Within DFT-LDA, Ba2MnO3 in C2/c (remark: not the ground state) is found to have a largest atomic spin magnetic moment of 4.172 Bohr magnetons.

Neutral V_{N} (next to 6 W) in MoN3W2 in P-6m2 (24-atom cell) was studied in r²SCAN, where its density of states N(E) averaged over approximately EF ± 0.4 eV equals 0.481 states/eV per atom.